Simulation summary

GGA-PBEsol run on L12 Ga3Lu (211) surface finished: surface energy σ = 1.08 J m⁻²
r²SCAN+rVV10 run on Bi2LaTe4I (0001) surface in R3m, no. 160 finished: surface energy σ = 0.14 J m⁻²
r²SCAN run on W3Mo in Fm-3m, (211) surface finished: surface energy σ = 3.57 J m⁻²
r²SCAN+rVV10 run on InSb3O6 (210) surface in P2_1/c, no. 14 finished: surface energy σ = 0.56 J m⁻²